First-principles data

Crystal, System, Theory, Remark, Segregation energy from the film's middle (negative if favorable) [eV per Al]
free-standing (111) slab of monoclinic (P21/c) ZrO2 with 6 cation layers, "bare, doped with 1 Al for Zr and 1 interstitial H per 49 Å² cell, dopants in the second cation layer", r²SCAN+rVV10, this method missed its lab check, -0.294